CoHf6N4 in Cmcm, orthorhombic | HSE06 | calculated band gap Eg 0.00 eV